Simulation summary

We ran DFT (PBEsol) on CsPSSe2 (Immm) (remark: without LO-TO splitting) and found that its maximum zone-center phonon frequency (no LO-TO splitting) is 509 cm⁻¹.
When the Sn4SbAs2(1 0 1) surface (I-42m) (5.2 Å thick layer) is calculated with DFT-LDA (remark: doubtful: it includes the strain energy of another functional's geometry), the surface formation energy is 0.6 J m⁻².
We ran DFT (r2SCAN) on the LiInSi2O6(0 0 1) surface (C2/c) (5.1 Å thick layer) and found that its E_vac − E_CBM is 4.3 eV.
We ran hybrid DFT (HSE06) on Hf3Ni7 (P-1) and found that its density of states N(E) averaged over approximately E_F ± 0.4 eV is 0.413 states/eV per atom.
We ran r2SCAN+D3(BJ) on a sheet of SrH2S2 (P-3m1) (1 layer) and found that its cleavage energy E_cl is 0.2 J m⁻².
We ran DFT (r2SCAN) on Zn2Hg3STe4 (Cm) and found that its length of lattice vector a is 7.630 Å, its lattice parameter b is 4.434 Å, its c lattice constant is 18.38 Å, its mass per unit volume is 6.873 g/cm³, its ⟨d_NN⟩ is 2.650 Å and its average distance from Zn to its 4 nearest neighbors is 2.607 Å.
When a Ge dopant on a Pt site (GePt) (site 1 of 2) in D0c Pt3Al (with 4.17% germanium) is calculated with TM, the density of states N(E) averaged over approximately E_F ± 0.4 eV is 0.458 states/eV per atom.
We ran DFT (PBEsol) on the SrZnBiH(11-20) surface (P3m1) (6.7 Å thick layer) and found that its E_vac − E_CBM is 3.0 eV.